Compound; Symmetry; System; Method; Density of states within about 0.4 eV of the Fermi level [states/eV per atom]
HfTiN2; R3m; -; HSE06 hybrid DFT; 0.285
Au5 Cu6 Zn1; Immm, #71; -; r2SCAN meta-GGA; 0.283
N4 Nb1 Ti1 W2; Amm2, #38; neutral native N interstitial (N_i), 24-atom cell; MS-PBEl; 0.227
Cu2C3S3; P-1; -; DFT-LDA; 0.240
Ag1 Al3 Ni1 Pt1; P3m1, #156; neutral Pt monovacancy (V_Pt), 24-atom cell; vdW-DF3-opt1; 0.370
Zr10AlSnSb4; I422; -; HSE06 hybrid DFT; 0.538
Ir3Cu; P4/mmm; neutral Ir-on-Cu antisite, 32-atom cell; mBEEF; 0.864
Ru9 Sb8 Zn7; Fm-3m, #225; As-on-Sb substitution (As_Sb) (4-fold site), 1 in 8; GGA-PBEsol; 0.582
C5 Ta2 Ti2 W1; R3m, #160; -; HSE06 hybrid DFT; 0.244
Pd2 Ta1; Immm, #71; -; AM05; 0.592
HfZrTi2N4; P4/mmm; -; HSE12s; 0.347
Rh3CuAl2; P4/mmm; Si substituting for Al, 1 in 8; HSE06 hybrid DFT; 0.304